DFT results

Compound & Space group & Functional & Electrical resistivity of a square nanowire 8 nm wide at 300 K (r2SCAN, with any SOC correction) [μΩ·cm] & τ$_{Drude}$ (300 K, r2SCAN, SOC-corrected where applicable) [fs] & r2SCAN Ziman electron-phonon resistivity at 77 K, SOC-corrected where applicable [μΩ·cm] & Unscreened free-carrier plasma energy (r2SCAN meta-GGA, any SOC correction included) [eV] & Relative increase in electron-phonon resistivity with temperature at 300 K in r²SCAN (spin-orbit correction included, if any) [% per K] & Maximum-to-minimum directional resistivity ratio \\
\hline
Zr2InC MAX phase & P63/mmc & r²SCAN & 22.0 & 21.3 & 2.12 & 3.84 & 0.392 & 5.57 \\
Zr$_3$GeO & Cmcm & r²SCAN & 47.8 & 13.0 & 4.98 & 3.01 & 0.388 & 3.14 \\